DFT results

Compound & Space group & System & Theory & Remark & Result \\
\hline
FeIr4Ru4 & I4/mmm & - & hybrid DFT (HSE06) & doubtful: it includes the strain energy of another functional's geometry & ΔE_f 0.00 eV atom⁻¹ \\
(110) RhSr2 surface & Fm-3m & 10.2 Å film & SevenNet-l3i5 (machine-learned potential) & - & surface energy σ 0.26 J m⁻² \\
Cu4LuO8Y & I-4 & - & DFT (r2SCAN) & - & atomic volume 10.7 Å3/atom \\
Pt2SrZr2 & I4/mmm & neutral native Pt interstitial, 25-atom cell & hybrid DFT (HSE06) & - & density of states N(E) averaged over approximately E_F ± 0.4 eV 0.447 states/eV per atom \\
ordered Hg0.5Zn0.5S & Pm & neutral Zn-on-Hg antisite (site 3 of 3), 24-atom cell & hybrid DFT (HSE06) & - & calculated widest DOS gap near the Fermi level E_F 1.612 eV; calculated gap between the highest occupied and lowest unoccupied levels 1.612 eV \\
(110) Ga5SnTi4 surface & P4/m & 13.4 Å film & hybrid DFT (HSE06) & - & electron work function 3.57 eV \\
BiSb3Te3 & C2/m & substitutional Se impurity at the Te site (next to 3 Sb), 1 in 18 & rVV10 & - & lattice parameter a 7.672 Å; cell parameter along the b axis 4.426 Å; cell parameter along the c axis 28.39 Å; avg. dopant–NN distance (3 neighbors) 2.901 Å; change in average atomic volume -0.643 % \\
BaF4H2O2Te & Pmn21 & - & DFT-PBEsol & doubtful & directionally averaged hole effective mass (harmonic mean) 5.411 m_0 \\
RuCuO4 & Pnc2 & neutral Cu-on-Ru antisite, 24-atom cell & TM & - & density of states N(E) averaged over approximately E_F ± 0.4 eV 0.625 states/eV per atom \\
(10-10) Ni3Sr2 surface & P-3m1 & 10.5 Å film & hybrid DFT (HSE06) & doubtful: the cells may be in different spin or electronic states, so their differences needn't come from the stated change & density of states N(E) averaged over approximately E_F ± 0.2 eV 0.629 states/eV per atom \\
NiZnGeO4 & Cmcm & F substituting for O (3-fold site), 12.5% F & DFT (r2SCAN) & not the ground state & lattice parameter a 5.538 Å; cell parameter along the b axis 9.029 Å; cell parameter along the c axis 6.160 Å; avg. dopant–NN distance (3 neighbors) 2.061 Å; change in average atomic volume 2.282 % \\
AlN6Sc2Y3 & Cm & - & HSEsol & - & calculated widest DOS gap near the Fermi level E_F 1.172 eV; calculated gap between the highest occupied and lowest unoccupied levels 1.172 eV \\
Bi2Rh3S2 & I213 & substitutional Br impurity at the S site, 1 in 8 & optB86b-vdW & - & density of states N(E) averaged over approximately E_F ± 0.4 eV 0.514 states/eV per atom \\
MnRu7Si4 & Cm & close pair & MS-PBEl & doubtful: it includes the strain energy of another functional's geometry & pair association energy (negative favors association) -0.085 eV \\
NaNb2O7Sc & C2 & - & DFT-PBEsol & doubtful & average electron effective mass 2.27 m_0 \\
Fe6Ga & R-3m & - & HISS & - & density of states N(E) averaged over approximately E_F ± 0.2 eV 0.243 states/eV per atom; spin polarisation near the Fermi level -8.43 %; maximum site-projected spin moment 3.038 Bohr magnetons \\
VO2 & I4/m & (100) surface, 10.0 Å film & hybrid DFT (HSE06) & doubtful & conduction band minimum below the vacuum level 6.04 eV \\
(110) InPdPtY surface & F-43m & 4.7 Å film & TM & - & density of states N(E) averaged over approximately E_F ± 0.2 eV 0.531 states/eV per atom \\
(110) FeNi5 surface & P4/mmm & 10.4 Å film & hybrid DFT (HSE06) & doubtful: it includes the strain energy of another functional's geometry & surface energy σ 1.61 J m⁻² \\
Si7Zr10 & P-31m & substitutional Sn impurity at the Si site (6-fold site), 1 in 21 & DFT (r2SCAN) & - & lattice parameter a 8.130 Å; cell parameter along the c axis 5.681 Å; avg. dopant–NN distance (6 neighbors) 2.739 Å; change in average atomic volume 0.987 % \\
SrMg2CrN4 & Pmn21 & - & DFT-PBEsol & - & K_0 108 GPa \\
(100) Au2Zn3 surface & Fdd2 & 9.2 Å film & r²SCAN+D4 & - & electron work function 4.69 eV \\
Al5W2 & P4/mbm & - & EAM (force field) & - & K_0 84 GPa \\
L12 CrPt3 & Pm-3m & substitutional Ca impurity at the Cr site, 1 in 8 & r²SCAN+rVV10 & doubtful & total spin magnetic moment of the cell 20.59 Bohr magnetons \\
Sr5Bi3 & P63/mcm & Ba substituting for Sr (3-fold site), 1 in 20 & HSEsol & - & density of states N(E) averaged over approximately E_F ± 0.4 eV 0.239 states/eV per atom \\
(11-20) MgS2Sc surface & R-3m & 3.6 Å film & DFT-PBEsol & - & surface energy σ 0.96 J m⁻² \\
(110) NbRu3TaTi surface & P4mm & 8.6 Å film & DFT (r2SCAN) & - & ⟨d_NN⟩ 2.606 Å; vertical distance between the film's topmost and bottommost nuclei 6.726 Å; minimum atomic pair distance r_min 2.539 Å \\
HfLaPt2Sc & F222 & - & DFT (r2SCAN) & - & atomic volume 22.9 Å3/atom \\
Au2Cs2S4Sn & C2/c & substitutional Ga impurity at the Sn site, 1 in 4 & hybrid DFT (HSE06) & - & lattice parameter a 6.183 Å; cell parameter along the b axis 25.88 Å; cell parameter along the c axis 7.965 Å; avg. dopant–NN distance (4 neighbors) 2.296 Å; change in average atomic volume 0.053 % \\
RuSn8 & P-62m & - & rev-vdW-DF2 & - & density of states N(E) averaged over approximately E_F ± 0.4 eV 0.595 states/eV per atom \\
MoTaW2 & P4mm & neutral Mo-on-W antisite (14-fold site), 32-atom cell, from the pure elements & DFT (r2SCAN) & - & E_f -0.10 eV \\
ordered Cd0.5Hg0.5S0.25Se0.75 & P3m1 & substitutional Te impurity at the S site, 1 in 4 & rMS-RPBEl & - & calculated gap between the highest occupied and lowest unoccupied levels 0.000 eV \\